Simulation summary

| Formula | Space group | System | Method | Energy of formation [eV/atom] | experiment |
|---|---|---|---|---|---|
| N4Nb3Ni | Immm, No. 71 | - | r2SCAN meta-GGA | -1.01 | - |
| InNZn2 | Pmm2, No. 25 | - | r2SCAN meta-GGA | 0.02 | - |
| CoGeLaO5 | P212121, No. 19 | no spin | r²SCAN+U+rVV10 | -2.35 | - |
| AcO3Ti | Pm-3m, No. 221 | - | r2SCAN meta-GGA | -3.50 | - |
| Li7O3 | P2/m, No. 10 | - | r2SCAN meta-GGA | -1.76 | - |
| Co2LiO4 | C2/c, No. 15 | - | r²SCAN+U | -1.40 | - |
| F9MnTi2 | P-3m1, No. 164 | - | r2SCAN meta-GGA | -3.48 | - |
| Co2KTe2 | Cmcm, No. 63 | - | r2SCAN meta-GGA | -0.38 | - |
| CoLa2Sb3 | P4mm, No. 99 | - | r²SCAN+rVV10 | -0.89 | - |
| CuNbO4 | P21/c, No. 14 | - | r2SCAN meta-GGA | -1.88 | - |
| CmB2 | P6/mmm, No. 191 | - | r2SCAN meta-GGA | -0.42 | - |
| MoO(OH) | Pmn21 | - | r²SCAN+U | -1.66 | - |
| Ag2NbO3 | P21/c | - | r2SCAN meta-GGA | -1.74 | - |
| AlIrO3 | R3m, No. 160 | - | r2SCAN meta-GGA | -1.93 | - |
| Ca8La4Ni3Ti6N18 | I4/mmm | - | r2SCAN meta-GGA | -1.43 | - |
| AlPO4 | P-4m2 | - | r2SCAN meta-GGA | -2.66 | AlPO4 (phase not stated): formation enthalpy -1733.8 kJ/mol, or -2.9949 eV/atom (single crystal, 298 K) |
| LaNbS6Sc2 | Cmcm, No. 63 | - | r²SCAN+rVV10 | -2.04 | - |
| MnO5ScTi | P21/c, No. 14 | - | r²SCAN+U | -3.09 | - |
| CuMgFeO3 | P21/c | - | r²SCAN+U | -1.85 | - |
| V4MnCo3 | Im-3m | - | r2SCAN meta-GGA | -0.14 | - |
| AgO3Zr | P-1, No. 2 | - | r2SCAN meta-GGA | -2.14 | - |
| NaNb6O36Sr3Te3W3 | P-3m1, No. 164 | - | r2SCAN meta-GGA | -2.33 | - |
| ordered Ba0.5Ca0.5GeO3 | C2/c, No. 15 | no spin | r2SCAN meta-GGA | -2.42 | - |
| AuFeSi2 | C2221, No. 20 | - | r2SCAN meta-GGA | 0.08 | - |